compound & space group & system & functional & remark & result \\
\hline
BaSr2CaSe4 & P2/m, no. 10 & Sb_Se (next to 2 Ba, 1 Ca and 3 Sr), 1 out of 16 & PBEsol & - & total spin moment ms of the cell 1 Bohr magnetons; largest local magnetic moment (spin contribution) 0.451 Bohr magnetons \\
CuInSTe & Cc & (010) surface, 8.2 Å film & HSE06 & - & calculated minimum direct energy gap 1.779 eV \\
Co4Pd8NiPt3 & R3m, no. 160 & - & PET-OMat-S (machine-learned potential) & - & bulk modulus 177 GPa \\
HfSiGe5C7 & Cm, no. 8 & - & GFN1-xTB (tight binding) & doubtful & direction-averaged hole mass mh (harmonic mean) 3.587 m₀ \\